First-principles data

Ga$_4$Se$_3$S in No. 156, neutral Se antisite on the S site, 32-atom cell, μ$_i$ = μ$_i$(pure element) by PBE+D3(BJ) (remark: doubtful) -> E$_{form}$ 0.28 eV
Sn$_2$SeS$_3$, neutral S antisite on the Se site in a sheet, 36-atom cell, μ$_i$ = μ$_i$(pure element) by PET-OMat-S (machine-learned potential) -> E$_{form}$ -0.10 eV
ferroelectric LiNbO$_3$ in No. 161, neutral Li interstitial, 40-atom cell, μ$_i$ = μ$_i$(pure element) by MACE-MPA-0 (machine-learned potential) -> E$_{form}$ -2.08 eV
monoclinic HfO$_2$, neutral O vacancy (3-fold site), 24-site supercell, μ_O at the O-rich limit by r²SCAN (remark: doubtful: it includes the strain energy of another functional's geometry) -> E$_{form}$ 7.03 eV
Al2Cu in P-3m1, neutral H interstitial, under +2% of biaxial strain in the (0001) plane ({111} on the underlying cubic axes), 27-atom cell, Al-rich by GGA-PBE (remark: doubtful: it includes the strain energy of another functional's geometry) -> E$_{form}$ 0.63 eV
SnGe$_4$SiN$_8$ in No. 12, neutral Si antisite on the Ge site (4-fold site), 28-atom cell, μ$_i$ = μ$_i$(pure element) by revTPSS (remark: doubtful: it includes the strain energy of another functional's geometry) -> E$_{form}$ -1.71 eV
MgZn$_5$O$_6$ in No. 156, neutral O vacancy (site 1 of 6), 36-atom cell, μ$_i$ = μ$_i$(pure element) by GGA-PBE -> E$_{form}$ 3.69 eV
TiTaNbC$_3$ in No. 10, neutral Ti vacancy, 24-atom cell, μ$_i$ = μ$_i$(pure element) by GGA-PBE -> E$_{form}$ 5.96 eV